Compound  Symmetry  Case  Functional  Remark  Result
overall reaction TaCl5(g) + (9/2) SiH3CH3(g) = TaSi2(s) + (5/2) SiCl2(g) + (27/4) H2(g) + (9/2) CH3(g)  -  -  RPBE//rev-vdW-DF2  this method missed its lab check, putting depositions too far uphill  reaction energy (electronic) 11.40 eV; Gibbs reaction energy at 200 °C, all gases at 1 bar each 5.45 eV; Gibbs reaction energy at 300 °C, all gases at 1 bar each 4.39 eV; Gibbs reaction energy at 400 °C, all gases at 1 bar each 3.31 eV
fluorinated α-Al2O3 (0001) surface with an F coverage of 15.3 nm⁻²  -  ligand transfer F* + AlCl3 → Cl* + AlFCl2, which hands Cl to a top Al atom (originally bonded to 3 O and 3 F), 1.37 nm² cell  ωB97M-V//r²SCAN+rVV10  not checked against measurements  initial-state adsorption energy E_ads (negative values indicate binding) -0.44 eV; ΔE_rxn (separated reactants → separated products, lowest-energy surface configuration found) 0.84 eV
B–Cl bond scission of BCl* to B* + Cl* over Ir(111)  -  -  non-spin-polarized r²SCAN+rVV10//rev-vdW-DF2 in VASP  the same calculation in rev-vdW-DF2 missed its lab check; these minima needn't be the lowest  ΔE‡_fwd relative to the local minimum adjoining the TS on the reactant side 1.204 eV; Ea,rev from the local minimum directly following the TS 0.492 eV
tetragonal (P42/nmc) HfO2 with Al on 6.25% of the cation sites, Si on 3.12% of the cation sites and compensating vacancies on 1.56% of the O sites  -  stress-free, one quasi-random Hf29Al2SiO63 cell  r²SCAN+rVV10  the tetragonal cell is distorted, and is tetragonal only on average  cell volume divided by the number of cation sites 32.78 Å³
baddeleyite-type hafnium dioxide  -  tungsten interstitial defect (W_i), charge +1, spin 1/2, about C1 symmetry, nucleus: O with 4 Hf at 2.15 to 2.42 Å and 1 W at 2.20 Å, 2.2 Å from the atom with the most spin  r²SCAN on HSE06 geometries  -  ¹⁷O NQCC -2.33 MHz; spin-up minus spin-down electron count in the atom's Voronoi cell 0.030 electrons
Σ3 (111)[1-10] symmetric tilt CSL boundary in CsCl-type RuAl with Al substituted by Co  -  substituting on the most compressed Al site, one solute atom per 0.62 nm²  r2SCAN  not checked against measurements  ΔE_seg from a substitutional site in bulk RuAl (negative = attractive) -0.19 eV
non-crystalline In–Ga–Zn oxide with [In]:[Ga]:[Zn] = 4:1:1  -  Zn atom (bonded to 4 O; 3.59 Å from the defect) at an O vacancy holding one H (charge -1; as H on metal; the missing O was bonded to 4 In; nearest metals Ga at 1.7 Å, In at 1.7 Å, In at 1.8 Å, In at 3.2 Å and Zn at 3.6 Å)  r2SCAN  not checked against measurements; a learned potential made the glass; it may ionize in a larger cell; metals trap two of the electrons, and in HSE06 such forms are almost never as stable as charge +1; without the cell's charged background, about 0.2 eV higher per unit of positive charge; with the core hole its sign may differ  ΔEB(Zn 1s, initial state) with respect to the pristine-film Zn average 0.01 eV; initial-state chemical shift of the Zn 1s XPS binding energy from the same atom's defect-free value -0.09 eV
amorphous SiO2 film surface with an areal OH density of 4.1/nm²  -  reaction [C7H17NO2Si]H* + Hf(NMe2)4 → [C7H17NO2Si]Hf(NMe2)3* + HNMe2 (Hf(NMe2)4 = tetrakis(dimethylamido)hafnium) at a full inhibitor layer of (3-aminopropyl)triethoxysilane (bound by APTES + H* → SiC7H18NO2* + C2H6O; 1.4 per nm²), 1.45 nm² cell  HSE06-D3(BJ)//r²SCAN+rVV10  not checked against measurements; one patch of a glass that a learned potential made; the slab has a lower form  ΔE, separated reactants → adsorbed products -1.05 eV; net reaction energy with reactants and products at infinite separation -0.36 eV
orthorhombic TiSi2 (titanium disilicide)  Cmcm  -  PBEsol on rescaled r²SCAN geometries  not checked against measurements  bulk Sharvin conductance per unit area in the [100] direction at 300 K 0.378 ×10¹⁵ S/m²
a-In-Ga-Zn-O (In:Ga:Zn = 2:1:1) containing an Cl_i defect  -  mean over sites, Fermi level at the conduction band minimum, against ½Cl2  HISS  a learned potential made the glass; not checked against measurements  defect formation energy, q = -1 -1.23 eV
heavily hydrogen-doped SnO2 (P42/mnm) with 1.56% oxygen-site substitution (8.6×10²⁰ cm⁻³)  -  periodic array of neutral dopants, at the undoped r2SCAN lattice, no spin-orbit coupling  TASK on r²SCAN geometries  the same calculation in HSE06 missed its lab check  calculated ΔEg on doping (host-like band edges) 0.158 eV
reaction Mo(CH2CHCH2)Cp(CO)2* → Mo(CH2CCH2)Cp(CO)2* + H* on Mo(321)  -  -  r²SCAN+rVV10//rev-vdW-DF2  this method puts whole depositions too far uphill  ΔE of reaction with adsorbates at infinite separation -0.65 eV
Σ3 (112)[1-10] symmetric tilt CSL boundary in CsCl-type RhAl with Al substituted by Rh  -  substituting on the most open Al site, one antisite atom per 0.87 nm²  r2SCAN  not checked against measurements  ΔE_seg from a substitutional site in bulk RhAl (negative = attractive) 0.29 eV
cristobalite-like germanium diselenide  I-42d  hydrogen interstitial defect (H_i)  DD-RSH-CAM  not checked against measurements  maximum stable charge state, q_max 1 e; lower end of the stable charge-state range -1 e
low-density non-crystalline InGaZnO4 (mass density 5.24 g/cm³)  -  O atom (neighbours Ga at 1.83 Å (which has 4 O), Ga at 1.89 Å (4 O), Zn at 1.94 Å (4 O)), defect-free, quenched sample 4  LAK ΔSCF on r²SCAN geometries  not checked against measurements; a learned potential made the glass  O 1s core-level binding energy shift relative to the O average in the defect-free film 0.09 eV
non-crystalline In–Ga–Zn oxide with [In]:[Ga]:[Zn] = 2:2:1  -  In atom (bonded to 5 O at 2.05 to 2.32 Å), defect-free, quenched sample 4  r2SCAN  such values missed their lab check, which had only other elements; a learned potential made the glass  ¹¹⁵In NMR quadrupolar coupling parameter C_Q -281 MHz; ηQ 0.74
amorphous TiO2 film surface with an areal OH density of 4.1/nm²  -  reaction Ru(tmm)(CO)3 → Ru(tmm)(CO)2* + CO (Ru(tmm)(CO)3 = tricarbonyl(trimethylenemethane)ruthenium) at a full inhibitor layer of pyridine (bound by pyridine + H* → C5H6N*; 1.4 per nm²), 1.46 nm² cell  ωB97M-V//r²SCAN+rVV10  not checked against measurements; one patch of a glass that a learned potential made; the reference layer relaxed to a lower form  ΔE, separated reactants → adsorbed products 0.12 eV
Hf0.5Zr0.5O2:(La,Ta) in the polar Pca2₁ phase, on 6.25% and 6.25% of cation sites respectively  -  stress-free, one quasi-random Hf14Zr14La2Ta2O64 cell, single domain, axis 1 the long one and 3 along the polarization as counted from fluorite  r²SCAN+rVV10  not checked against measurements  piezoelectric stress coefficient e33 -1.72 C m⁻²; piezoelectric stress coefficient e31 -1.89 C m⁻²; piezoelectric stress coefficient e32 -1.64 C m⁻²; piezoelectric stress coefficient e15 -0.27 C m⁻²; piezoelectric stress coefficient e24 0.71 C m⁻²
(11-20)-oriented α-AlF3  -  reaction Al* + 3 F* + NH3(g) → Al vacancy + AlF3(NH3)(g) at a top Al atom (originally bonded to 5 F), 1.39 nm² cell  ωB97M-V//r²SCAN+rVV10  not checked against measurements  overall reaction energy, normalised to the number of atoms removed 2.26 eV
YFCl + Cl channel of gas-phase YFCl2 dissociation  -  -  CCSD(T)//ωB97X-D3(BJ)  not checked against measurements  bond dissociation energy (BDE) at 0 K 5.29 eV
bare CoSi2(111), ending in a Si-Co-Si trilayer  -  C atom (bonded to H, 2 C and Co; one of 5 alike) of intact adsorbed CoCp(CO)2, coverage 0.91 per nm²  RPBE ΔSCF on r²SCAN+rVV10 geometries  its lab check passed, but had no case like this; partly dissociated, with a bond stretched by over 18%  C 1s BE (vs. EF, one-point calibration to experiment) 284.62 eV
amorphous HfSiO4 network  -  reaction Hf-O + H2O → Hf-OH + H-O of one molecule with one Hf-O bond, at one 1.87 Å bond picked for a low product, with the attacked Hf bonded to 6 O, and the leaving O to 2 Hf at an angle of 149° to the bond  PBE0-D3(BJ) on r²SCAN+rVV10 geometries  a learned potential made the glass  calculated supercell bandgap at the Γ point prior to insertion of the molecule 6.71 eV
clean rhodium (111) surface  -  HfCl4 adsorbed, 0.99 nm² cell, gas at 10 Pa  transition-state theory on optB88-vdW//r²SCAN+rVV10  not checked against measurements; its electronic state is in doubt; r2SCAN+rVV10's magnetism here may be an artefact  log10 θeq of the intact molecule at 250 °C, neglecting reactions 0.0
wz-GaN with a cation-site Sc concentration of 8.33%  -  stress-free, one quasi-random Ga44Sc4N48 cell, single domain  LDA  not checked against measurements  piezoelectric stress coefficient e33 1.02 C m⁻²; piezoelectric stress coefficient e31 -0.49 C m⁻²; piezoelectric stress coefficient e15 -0.31 C m⁻²; e31,f -0.81 C m⁻²